{"compound": "BaMo0.2Zr0.8(PO4)2", "space_group": "C2/m", "system": "random-alloy phase", "method": "r²SCAN+U", "E_f [eV atom⁻¹]": -3.08}
{"compound": "(021) GaP2O6F surface", "space_group": "C2/c", "system": "top layer O, then PO2F, from the bulk band edges", "method": "HSE06 hybrid DFT", "conduction band minimum below the vacuum level [eV]": 3.81}
{"compound": "Ga2Te3", "space_group": "Cc", "system": "Te vacancy, site 4a at 0.13 0.42 0.36", "method": "r²SCAN+rVV10 with HSE06 band edges", "(0/−1) level relative to the valence band maximum [eV]": 0.91, "(0/−1) level's depth below the conduction band minimum [eV]": 0.44, "(−1/−2) level relative to the valence band maximum [eV]": 0.96, "(−1/−2) level's depth below the conduction band minimum [eV]": 0.39}
{"compound": "SrIn2P2", "space_group": "P63/mmc", "system": "Ge on P's site, in the growth that favours it most", "method": "r²SCAN+rVV10 with HSE06 band edges", "energy of defect formation with the Fermi level at the gap centre [eV]": 0.09}
{"compound": "(110) YAu2 surface", "space_group": "I4/mmm", "system": "top layer YAu2, then YAu2", "method": "r2SCAN meta-GGA", "Δz of surface Y (positive away from the slab center) [Å]": 0.04, "Δz of surface Au (positive away from the slab center) [Å]": -0.06}
{"compound": "Gd2Zn(SO4)2(TeO3)2", "space_group": "P-1", "system": "(001) surface, ending in Gd over O, from the bulk band edges", "method": "r2SCAN meta-GGA", "conduction band minimum below the vacuum level [eV]": 3.14}
{"compound": "(010) Mg3Nb2O8 surface", "space_group": "Cmce", "system": "top layer O, then MgNb, from the bulk band edges", "method": "HSE06 hybrid DFT", "conduction band minimum below the vacuum level [eV]": 3.50}
{"compound": "(001) Ba4Sc3O10 surface", "space_group": "I4/mmm", "system": "top layer O, then Ba", "method": "r2SCAN meta-GGA", "magnetic moment within the atomic spheres of the uppermost O atoms [Bohr magnetons]": 0.48}
{"compound": "(0001) 4H-tin(IV) selenide surface", "system": "top layer Se, then Sn, from the bulk band edges", "method": "r²SCAN+rVV10", "E_vac − E_VBM [eV]": 6.24}
{"compound": "BaZn3ScGaO7", "space_group": "P63mc", "system": "(10-10) surface, ending in 2 O over BaZnScO, from the bulk band edges", "method": "HSE06 hybrid DFT", "conduction band minimum below the vacuum level [eV]": 2.30}
{"compound": "SrMgSbF", "space_group": "P4/nmm", "system": "F vacancy defect", "method": "HSE06 hybrid DFT", "(+1/0) level relative to the valence band maximum [eV]": 1.33, "(+1/0) level's depth below the conduction band minimum [eV]": 0.35}
{"compound": "K2Mg2AsP", "space_group": "P4mm", "system": "K vacancy defect, Wyckoff position 1a at (0, 0, 0), chemical potentials most favourable to the defect", "method": "r²SCAN+rVV10 with HSE06 band edges", "charge-state 0 formation energy (E_F at the VB maximum) [eV]": 1.30, "charge-state -1 formation energy (E_F at the VB maximum) [eV]": 1.45}